Simulation summary

* CH₃CCHC(CH)O* → CH₃CCHC(C)O* + H* on Mo(321): harmonic transition-state theory on rev-vdW-DF2 (remark: this method missed its lab check on barriers) log10 of the forward rate constant in s⁻¹ (200 °C) 10.6, log10 of the forward rate constant in s⁻¹ (300 °C) 11.1, log10 of the forward rate constant in s⁻¹ (400 °C) 11.4, log10 of the backward rate constant in s⁻¹ (300 °C, per site at unit coverages) 4.8
* amorphous 5:1:6 indium-gallium-zinc oxide, In atom (bonded to 5 O; 2.73 Å from the defect) at interstitial H (charge -1; as H on metal; nearest metals Zn at 1.6 Å, Zn at 1.7 Å, In at 2.7 Å, In at 3.4 Å and Ga at 3.6 Å): HSE06 on r2SCAN geometries (remark: such values missed their lab check, which had only other elements; a learned potential made the glass; usually not the lowest form at this charge; includes a lasting rearrangement of the glass) quadrupole coupling C_Q of ¹¹⁵In 143 MHz
* diamond cubic Si (Fd-3m), Rh on Si's site: HSE06 (remark: less sure for a partly filled d or f shell) transition level above valence band (+1/0) 0.54 eV, transition level below conduction band (+1/0) 0.60 eV [observed: Si (Fd-3m): defect level below the conduction band = 0.58 eV (for Rh, donor, substitutional, DLTS)]
* gaseous AsH2(NEt2), name: (diethylamino)arsine: B2GP-PLYP-D3(BJ)//ωB97X-D3(BJ) (remark: not checked against measurements) vertical ionization energy 8.22 eV
* the gas-phase reaction GaH2(SiH3) → GaH2 + SiH3: r2SCAN-D4//PBE0-D3(BJ) (remark: not checked against measurements) bond dissociation enthalpy at 298 K 270.5 kJ/mol
* RuI3 adsorbed on Ru/Si-terminated CsCl-type RuSi(110): r2SCAN+rVV10//rev-vdW-DF2 (remark: the same calculation in rev-vdW-DF2 missed its lab check) adsorption energy (negative if bound) -5.46 eV, formation energy (against Ru(s), HI(g) and H2(g)) -4.16 eV
* the reaction Ru(EtCp)(dmpd)* → Ru(CH3C(CH)CHC(CH2)CH3)(EtCp)* + H* on Ru(0001) precovered with 10.1 H per nm², 1.59 nm² cell, dmpd: 2,4-dimethylpentadienyl: harmonic transition-state theory on rev-vdW-DF2 (remark: this method missed its lab check on clean surfaces' barriers; the search may have missed a lower arrangement of the layer; any barrier to entering the layer is left out; may be too fast, as any rise to the separated fragments isn't counted) log10 of the reaction probability per collision from the gas (300 °C, if the layer doesn't block it) 0.0
* H-containing amorphous SiBCN (8 at.% H, simulated as Si₂₈B₂₄N₅₄C₈H₁₀), one H2 molecule, lowest-energy interstitial site of one cell, centre 2.31 Å from the nearest pristine host atom, shortest nonbonded contact H···H 2.31 Å, static configuration: r2SCAN+rVV10 (remark: the glass is a bond-switching model; for the intact gas, which may also react with the glass) harmonic wavenumber of the guest with the glass held still (highest mode) 4300 cm-1, harmonic wavenumber of the guest with the glass held still (2nd highest mode) 410 cm-1, harmonic wavenumber of the guest with the glass held still (3rd highest mode) 360 cm-1, harmonic wavenumber of the guest with the glass held still (4th highest mode) 220 cm-1, harmonic wavenumber of the guest with the glass held still (5th highest mode) 130 cm-1
* low-density amorphous InGaZnO₄ (5.53 g/cm³), O atom (bonded to 3 In; 1.79 Å from the defect) at interstitial H (charge +1; as a hydroxyl; nearest metals Ga at 2.3 Å, In at 2.8 Å, In at 2.9 Å, In at 3.2 Å and In at 3.3 Å): r2SCAN (remark: such values missed their lab check; a learned potential made the glass) quadrupole coupling C_Q of ¹⁷O -3.55 MHz, field-gradient asymmetry η 0.89
* the gas-phase reaction RuCp2 + Si(NH2)4 → Ru(NHSi(NH2)3)Cp + CpH, second reactant: a molecular model of an amino group; surface modeled: silicon nitride: ωB97M-V//ωB97X-D3(BJ) (remark: not checked against measurements; the new group bends back onto the metal, which a surface may not allow) reaction enthalpy at 298 K 204.9 kJ/mol, Gibbs energy of reaction at 100 °C and 1 bar 189.3 kJ/mol, Gibbs energy of reaction at 200 °C and 1 bar 186.0 kJ/mol, Gibbs energy of reaction at 300 °C and 1 bar 182.8 kJ/mol, Gibbs energy of reaction at 400 °C and 1 bar 179.9 kJ/mol
* β-trisilicon tetranitride (No. 176), Bi on the Si site, net spin moment: 0 μB for charge +1, 1 μB for charge 0: HSE06 (remark: one charge is never the lowest (negative U); such values missed their lab check) emission width at 0 K (electron capture at charge +1) 0.62 eV, emission width at 0 K (hole capture at charge 0) 0.58 eV
* W(110) with 3.5 Cl/nm² on the terrace, etch step *WOCl3 + *Cl → WOCl4(g) (the W is an adatom, and takes Cl from the terrace), 1.13 nm² surface cell: rev-vdW-DF2//r2SCAN+rVV10 (remark: not checked against measurements; the initial surface has a lower form) reaction energy (to the separated products) 5.36 eV